Simulation summary

| crystal | space group | method | remark | result |
|---|---|---|---|---|
| Sb2GaAlN4 | P3m1 | DFT-PBE | doubtful: it includes the strain energy of another functional's geometry | heat of formation 0.08 eV per atom |
| rhombohedral NbTaC2 | R-3m, no. 166 | DFT-r2SCAN | - | a-axis length 3.164 Å; c-axis length 31.00 Å; ρ 11.04 g/cc; mean nearest-neighbour distance 2.230 Å |